DFT results

BiSe2 (P-3m1) by rev-vdW-DF2 => D_calc 7.55 g/cc, E_compound − E_competing phases 141 meV atom⁻¹, total density of states (TDOS) at EF 0.66 per eV per atom
BaZn7Sc16O32 (P-43m) by r2SCANh => D_calc 4.44 g/cc, E_compound − E_competing phases 50 meV atom⁻¹